| crystal | space group | system | theory | remark | result |
|---|---|---|---|---|---|
| Na₄HgP₂ | R3̄m, #166 | tin at the phosphorus position, 1 in 8 | DFT (PBEsol) | doubtful: the moment doesn't fit the electron count, so bands are partly filled on this k-mesh | total spin magnetic moment of the cell 0.778 μB; largest atomic spin magnetic moment 0.179 μB |
| Zn₁₂SeSTe₁₀ | P1, #1 | - | Stillinger-Weber (force field) | - | aggregate shear-wave velocity VS 2.106 km s⁻¹; elastic-constant Debye temperature TD 234.1 K |
| BaHgPb | C2/m, #12 | - | DFT-LDA | - | DOS near EF (about ±0.4 eV) 0.338 states/eV per atom |
| MoAlB MAB phase | Cmcm | (001) surface, 7.7 Å film | DFT (PBE) | - | DOS near EF (about ±0.2 eV) 0.501 states/eV per atom |
| ordered ZnSe₀.₅S₀.₅ (112̄0) surface | P3m1, #156 | 7.8 Å film | DFT (PBE) | - | electron affinity χ 3.12 eV |
| TaWS₄ | P6̄m2, #187 | neutral sulfur monovacancy (next to 3 W), 24-atom cell, from the pure elements | MACE-MPA-0 (machine-learned potential) | doubtful: it includes the strain energy of another functional's geometry | formation enthalpy 3.05 eV |
| BiSbSTe₂ | R3m, #160 | freestanding sheet, 1 layer | r2SCAN+rVV10 | doubtful | electron affinity χ 4.84 eV |
| γ-MoC (112̄0) surface | P6̄m2, #187 | 5.8 Å film | DFT (PBE) | - | DOS near EF (about ±0.2 eV) 0.565 states/eV per atom |
| NbIrSi | Pnma | (001) surface, 3.6 Å film | DFT (PBEsol) | - | work function 4.25 eV |
| ordered Mg₀.₅Zn₀.₅Se (112̄0) surface | R3m, #160 | 6.2 Å film | DFT (PBE) | - | ionization potential 5.85 eV |
| TaSiAs | P4/nmm, #129 | niobium at the tantalum position, 1 in 8 | DFT (r2SCAN) | - | DOS near EF (about ±0.4 eV) 0.227 states/eV per atom |
| GaBO2S | Ima2 | (010) surface, 13.5 Å film | HSE06@PBE | - | ionization potential 7.01 eV |